DFT results

When RbBaBi (0001) (space group P-62m, #189) is calculated with r2SCAN meta-GGA, the surface formation energy is 0.3 J/m2.
We ran r2SCAN meta-GGA on VIrGe (110) (space group F-43m, #216) and found that its electron work function is 4.5 eV.
When Fe2Ga (space group I4/mmm, #139) is calculated with phonons alone in PBEsol, with the spins held in order, at 300 K, the resistivity due to electron-phonon scattering at 300 K is 9.66 μΩ·cm and the electronic mean free path ℓ (300 K, phonon scattering only) is 12.7 nm.
We ran AMSET without the carriers' screening of phonons (r2SCAN's bands fitted to HSE06's, with spin-orbit coupling) on Rb2CdZn2Sn2Sb6 (space group I-42m, #121) (temperature: 600, bands: hse06, carriers: holes, doping: 19) and found that its POP share of the total hole scattering rate at 600 K (pure crystal) is 81 %, its Fröhlich scattering rate for holes in the pristine material at 600 K is 50.0 per ps, its electrical conductivity σ computed with AMSET for 10¹⁹ cm⁻³ hole doping at 600 K is 73 S/cm and its thermoelectric power from AMSET for 10¹⁹ holes/cm³ at 600 K is 463 μV K⁻¹.
When MoSiP3 (space group P-3m1, #164) (temperature: 300) is calculated with Boltzmann equation in r2SCAN+rVV10, the BTE-calculated mean phonon thermal conductivity κ_ph at 300 K using the r²SCAN functional is 51.19 W m⁻¹ K⁻¹, the r2SCAN BTE phonon thermal conductivity κ_ph in the direction of poorest heat conduction at 300 K is 2.12 W m⁻¹ K⁻¹, the κ_L,max/κ_L,min (r2SCAN+vdW, 300 K) is 35.8, the mode-averaged phonon linewidth normalized by frequency at 300 K in r2SCAN with van der Waals corrections is 0.2 % and the relative coherence contribution to the lattice thermal conductivity at 300 K (BTE, r2SCAN) is 0.00 %.
We ran optB88-vdW on SnBi3Sb6 (space group R3m, #160) and found that its cell volume per atom is 33 A^3/atom.
We ran r2SCAN meta-GGA on Ta4N5 (310) (space group I4/m, #87) and found that its surface formation energy is 1.6 J/m2.
When the (012) surface of Hf3ON (space group Fddd) is calculated with DFT (PBEsol), the electron work function is 3.2 eV.
When K3InSn (space group Cmc21, #36) is calculated with r2SCAN+rVV10, the shear modulus μ is 6 GPa and the Young's modulus E is 16 GPa.
When Sr2AlRhO6 (space group Fm-3m, #225) (wavelength: 555, thickness: 200) is calculated with PBEsol, for the best-conducting or the mean polarisation, the energy ħω_pl of the lowest plasma resonance (highest-conductivity or mean polarisation) is 1.35 eV.
We ran r2SCAN+U on FeAlF5 (space group C2/m) and found that its incompressibility is 79 GPa.
We ran HSEsol on BaYMnH6 (space group F-43m, #216) and found that its cell volume per atom is 11 A^3/atom.
When In3AlGeSiAs4 (space group Cm) (donors: 10, acceptors: 10, bias: 0.3) is calculated with HSE06 with spin-orbit coupling, on the junction's k-mesh, the computed energy gap E_g of the crystal forming the junction (spin-orbit interaction included) is 1.01 eV.
When Hf2ZrTaB4 (space group Pm) (spin-orbit: if heavy) is calculated with the bands' velocities (r2SCAN, with PBEsol's spin-orbit correction), the r2SCAN plasma energy including any spin-orbit correction is 4.73 eV.
We ran r2SCAN meta-GGA on Ba2Zn5O7 (space group Pmn21, #31) and found that its shear modulus μ is 38 GPa and its Young's modulus E is 102 GPa.
When Ir3In3Ge4 (space group Im-3m, #229) is calculated with r2SCAN meta-GGA, the formation enthalpy is -0.3 eV/atom.